- Sn2PtSe2S4 (Cm): vdW-DF-cx (remark: doubtful: it includes the strain energy of another functional's geometry) energy relative to the composition-weighted average of Sn₂PtS₆ and Sn₂PtSe₆ in their C2/m forms 7.586 meV atom⁻¹
- monoclinic Sn₂PtSe₅S (Cm, No. 8): r²SCAN+D3(BJ) energy relative to the composition-weighted average of Sn₂PtS₆ and Sn₂PtSe₆ in their C2/m forms 14.02 meV atom⁻¹